Computed values

| crystal | symmetry | case | theory | remark | result | measured |
|---|---|---|---|---|---|---|
| C7H6N2 | P21 | at 2 GPa | DFT (LDA) | - | computed band gap 3.2 eV | - |
| RaSb2O6 | P-31m | +3% biaxial strain in the (0001) plane | hybrid DFT (HSE06) | - | strain normal to the (0001) plane -2.611 % | - |
| Ba2GaBi2 | Cmc21 | - | DFT (r2SCAN) | - | density of states within about 0.2 eV of the Fermi level 0.340 states/eV per atom | - |
| A-lanthanum sesquioxide | - | +5.4% shear strain between [11-20] and [1-100] | WC | - | computed band gap 3.7 eV | unstrained La2O3 (P-3m1): band gap = 5.5 eV |
| CuNbS3 | R-3 | - | DFT (PBEsol) | - | formation energy -0.7 eV/atom | - |
| Pd3Sb | Pm-3m | - | revTPSS | - | density of states within about 0.2 eV of the Fermi level 0.739 states/eV per atom; mean Fermi velocity 3.859 10⁵ m/s | - |
| BiNb2Te3 | P-3m1 | - | rev-vdW-DF2 | - | formation energy 0.0 eV/atom | - |
| MnFeAu4Ga2 | P4/mmm | - | DFT (LDA) | - | net magnetic moment 0.8 μB/atom | - |
| KAlSe2 | I4/mcm | - | DFT (PBEsol) | - | density 3.660 g/cm³; mean distance to the nearest neighbour 2.619 Å; lattice constant a 7.966 Å; lattice constant c 6.406 Å; mean distance from the K site to its 10 nearest neighbours 3.353 Å | - |
| Ti4Mn3Fe | P4/mmm | - | DFT (r2SCAN) | - | formation energy -0.1 eV/atom | - |
| MgGeZn4O6 | P3 | on the lattice of MgCdZn4O6 | DFT (PBEsol) | doubtful: a control may not isolate what it is meant to, or may not be quite as described | mean distance to the nearest neighbour 1.991 Å; mean distance from the Ge site to its 4 nearest neighbours 2.142 Å | - |
| BaSrCo4O8 | P-3 | +1.5% uniaxial strain along [0001] | DFT (PBEsol) | - | largest spin moment on one atom 2.041 μB; energy relative to the unstrained cell 0.967 meV/atom; uniaxial stress, positive in tension 1.540 GPa | - |